Formula	Symmetry	Theory	Remark	Heat of formation [eV atom⁻¹]	measured
V2FePt5	P-4m2	MACE-MPA-0 (machine-learned potential)	-	-0.44	-
P2Te3	C2/m	DFT-LDA	-	0.12	-
W3In	P4/mmm	rev-vdW-DF2	-	0.47	-
V2Al	I4/mmm	DFT (r2SCAN)	-	-0.23	-
ScCoBC	Pmc21	MACE-MPA-0 (machine-learned potential)	-	-0.40	-
HfPd2Al	P63/mmc	hybrid DFT (HSE06)	doubtful: it includes the strain energy of another functional's geometry	-0.98	-
In5P2As3	I-4m2	PET-OMat-S (machine-learned potential)	-	-0.23	-
Cs2Sr2STe2	C2/m	DFT (r2SCAN)	-	-1.66	-
Ba2UMnO6	Fm-3m	DFT (r2SCAN)	-	-3.19	-
MgAl2Se4	Aem2	DFT-LDA	doubtful: it includes the strain energy of another functional's geometry	-0.97	-
Tl2LiTiCl6	P-3m1	SevenNet-0 (machine-learned potential)	-	-1.51	-
YMn2GeSi	I4mm	DFT (r2SCAN)	doubtful	-0.59	-
Au2HgSiSTe3	Cm	hybrid DFT (HSE06)	-	-0.16	-
Co3Al2Si	P-3m1	RPA@PBEsol	doubtful: it includes the strain energy of another functional's geometry	-0.45	-
Ba2TaSnO6	P4/mmm	r²SCAN+rVV10	-	-2.88	-
PdNi2BiIn6	Pm	DFT-LDA	doubtful: it includes the strain energy of another functional's geometry	-0.06	-
C6H8Tl2O4	P-1	rVV10	-	-0.38	-
Rh4CuZnGa2	P4/mmm	hybrid DFT (HSE06)	doubtful: it includes the strain energy of another functional's geometry	-0.68	-
Pb2Sn4CdHgTe8	Fmmm	vdW-DF-C09	doubtful: it includes the strain energy of another functional's geometry	-0.32	-
Mn2Rh3Bi	P-3m1	hybrid DFT (HSE06)	doubtful: it includes the strain energy of another functional's geometry	-0.53	-
Hf3ZrS5Se3	P3m1	DFT (r2SCAN)	doubtful: it includes the strain energy of another functional's geometry	-1.72	-
TaNbWMo	P-43m	rev-vdW-DF2	doubtful: it includes the strain energy of another functional's geometry	-0.11	-
CuTlTe2	I-42d	DFT-LDA	-	0.02	CuTlTe2 (phase not stated): formation enthalpy -72.6 kJ/mol, or -0.188 eV/atom (298 K, EMF)
Sc3Pb7	Cmmm	hybrid DFT (HSE06)	-	-0.24	-
Cd2SiGeP3Bi	P1	PBEsol+D3(BJ)	doubtful: it includes the strain energy of another functional's geometry	0.07	-
VTe2	P-6m2	hybrid DFT (HSE06)	doubtful: it includes the strain energy of another functional's geometry	-0.47	-
Ag8Ga	I4/mmm	DFT (PBEsol)	-	-0.02	-
Rb2Li2SeTe	P4mm	WC	doubtful: it includes the strain energy of another functional's geometry	-1.12	-
wolframite-type FeVO4	P2/c	DFT (PBEsol)	-	-1.89	FeVO4 (P-1): formation enthalpy -277.72 kcal/mol (298 K)
SnGe2Si5	Pmm2	DFT-LDA	-	0.07	-
BaSrHgGe	P-43m	MS-B86bl	doubtful: it includes the strain energy of another functional's geometry	-0.50	-
Sr2PbTiO6	P4mm	DFT (r2SCAN)	doubtful: it includes the strain energy of another functional's geometry	-2.60	-